At the LDA level, tetragonal TiTaSi2 (P4/mmm, No. 123) shows a formation energy of -0.31 eV/atom.
At the r²SCAN+rVV10 level, InTaS2Se2 (Pm) (remark: doubtful: it includes the strain energy of another functional's geometry) shows a formation energy of -0.81 eV/atom.
At the PBE level, rhombohedral Li2Pd3TeO8 (R-3m, No. 166) shows a formation energy of -0.86 eV/atom.
According to r²SCAN, rhombohedral Pt3IrAl4 (R3, No. 146) has a formation energy of -1.03 eV/atom.